Computed values

wurtzite ZnO (space group P63mc), Tc on Zn's site, charge +1, spin 2, about Cs symmetry, nucleus: Tc with 5 O at 2.05 to 2.19 Å, part of the defect and with the most spin / DD-PBE0 on HSE06 geometries (remark: not checked against measurements) / eQV_zz/h for the technetium-99 nucleus -24.1 MHz
bare tetragonal SrTiO3(001), SrO-ended, ordered monolayer of C6H6O (R-OH → RO* + H*, R = phenyl, H* on a surface anion), packing density 3.3 molecules/nm², 1 per supercell / rev-vdW-DF2 / number of adsorbate–surface bonds averaged over the molecules 3 per molecule / mean bond length between adsorbate O and surface Sr 2.62 angstrom / length of the bond between the molecule's carbon atom and the surface strontium atom 2.92 angstrom